Simulation summary

formula, space group, case, method, remark, result
rhombohedral Sc2CaHfO6, R-3, at p = 3 GPa, DFT (PBE), -, hole mass (harmonic mean over directions) 2.935 m_e
Bi2Br3I3, -, sheet, PW91, doubtful, electron affinity 4.1 eV